Computed values

We ran r²SCAN+rVV10 on 4H-SiC(11-20), clean before adsorbing 7.5 H nm⁻² (1.07 nm² cell) (remark: this method missed its lab check on level shifts) and found that its highest occupied state of the slab's upper half relative to the vacuum level is -5.19 eV and its conduction band edge of the slab's upper half on the absolute (vacuum) scale is -3.58 eV.
We ran r²SCAN+rVV10 on initially bare bixbyite Y2O3(111) after replacing 9.3 O per nm² with S (1.94 nm² cell) (remark: a rebuilt layer, which a real surface needn't reach) and found that its highest occupied state of the slab's upper half relative to the vacuum level is -6.12 eV and its conduction band edge of the slab's upper half on the absolute (vacuum) scale is -3.29 eV.
When SnO2(110) (rutile, initially clean) following 1:2 O-to-Br exchange of 1.6 O/nm² (1.29 nm² cell) is calculated with r²SCAN+rVV10 (remark: sensitive to the slab's thickness), the highest occupied state of the slab's upper half relative to the vacuum level is -7.28 eV and the conduction band edge of the slab's upper half on the absolute (vacuum) scale is -5.85 eV.
When initially bare bixbyite In2O3(111), after replacing 3.4 O per nm² by 2 F each (1.78 nm² cell) is calculated with HSE06//r²SCAN+rVV10, the highest occupied state of the slab's upper half relative to the vacuum level is -8.25 eV and the conduction band edge of the slab's upper half on the absolute (vacuum) scale is -5.43 eV.
When F-passivated Si(111) slab, one F per top Si atom, with 10.4 F per square nanometre adsorbed on it (1.15 nm² cell) is calculated with HSE06//r²SCAN+rVV10 (remark: a rebuilt layer, which a real surface needn't reach; r2SCAN+rVV10 missed its lab check on level shifts), the highest occupied state of the slab's upper half relative to the vacuum level is -7.10 eV and the conduction band edge of the slab's upper half on the absolute (vacuum) scale is -5.35 eV.
We ran r²SCAN+rVV10 on HBr-adsorbed β-Si3N4(10-10) (1.5 molecules/nm², initially bare) (1.32 nm² cell) (remark: a rebuilt layer, which a real surface needn't reach) and found that its highest occupied state of the slab's upper half relative to the vacuum level is -5.34 eV and its conduction band edge of the slab's upper half on the absolute (vacuum) scale is -2.95 eV.
When the GaAs(110) surface carrying 17.7 adsorbed fluorine atoms per nm², with no adsorbates beforehand (1.35 nm² cell) is calculated with HSE06//r²SCAN+rVV10 (remark: a rebuilt layer, which a real surface needn't reach; r2SCAN+rVV10 missed its lab check on level shifts), the highest occupied state of the slab's upper half relative to the vacuum level is -6.85 eV and the conduction band edge of the slab's upper half on the absolute (vacuum) scale is -4.88 eV.
When H-passivated Ge(110) slab, one H per top Ge atom, with 8.8 H per square nanometre adsorbed on it (1.36 nm² cell) is calculated with r²SCAN+rVV10 (remark: a rebuilt layer, which a real surface needn't reach; this method missed its lab check on level shifts), the highest occupied state of the slab's upper half relative to the vacuum level is -5.15 eV and the conduction band edge of the slab's upper half on the absolute (vacuum) scale is -3.28 eV.